Simulation summary

| Crystal | Space group | System | Functional | Density of states within about 0.4 eV of the Fermi level [states/eV per atom] |
|---|---|---|---|---|
| PdAu5In2 | Pbam | Zn incorporated on the In sublattice, 6.25% Zn | HSE06 hybrid DFT | 0.262 |